Calculated properties

At the DFT-r2SCAN level, Ag7PbCr8Hf8S32 [Fmm2] shows a shear elastic modulus of 22 GPa and a Young's modulus (Y) of 61 GPa.
According to B3LYP, monoclinic Ba7NiTa16O48 [Cm] has an enthalpy of formation of -3.22 eV atom⁻¹.
According to DFT-r2SCAN, a (11-1)-oriented surface of monoclinic CaBi2O4 [C2/c] has an E_surf of 0.37 J/m2.
According to DFT-r2SCAN, Fe5Ga2Si [I4/mmm] has a mean E_vac for a set of vacancies of 1.08 eV.
According to DFT-r2SCAN, a neutral oxygen vacancy in tetragonal Ra2NiScPO3 [P4/nmm] (in the oxygen-rich limit) has a defect formation energy of 6.08 eV.
According to DFT-r2SCAN, the (010) surface of La2Cu2Sn [Cmmm] has an E_surf of 1.08 J/m2.
At the DFT-r2SCAN level, SrNb31N32 [Pm-3m] shows a net magnetization of 0.00 μB per atom.
At the r²SCAN+rVV10 level, rhombohedral ScIn3Te6 [R3] shows an enthalpy of formation of -0.59 eV atom⁻¹.
At the r²SCAN+rVV10 level, the (001) surface of Tl2Cu2ZrTe4 [C2/m] shows an electron work function of 3.49 eV.
According to DFT-r2SCAN, a (001)-oriented surface of orthorhombic LiCoN [Pmma] has an E_surf of 0.40 J/m2.
At the DFT-HSE06 level, orthorhombic Nb5InC2 [Immm] shows a calculated band gap of 0.00 eV.
According to r²SCAN+rVV10, BiIn2AsS6 [Cm] has an enthalpy of formation of -0.50 eV atom⁻¹.
According to a hydrogen-like model (on r²SCAN's band mass), an interstitial copper atom in 14H-carborundum [P3m1] (remark: a hydrogen-like estimate) has a donor ionisation energy (EC − ED) of 0.07 eV and a deepest defect level measured from the nearest band edge of 0.07 eV.
At the DFT-r2SCAN level, tetragonal Li2MgGeTe4 [I-4] shows an enthalpy of formation of -0.73 eV atom⁻¹.
According to DFT-r2SCAN, orthorhombic V3W [Cmmm] has a shear elastic modulus of 58 GPa and a Young's modulus (Y) of 159 GPa.
At the r²SCAN0 level, Ca25Mg7O32 [Fmmm] shows a density of 3.44 g/cm^3.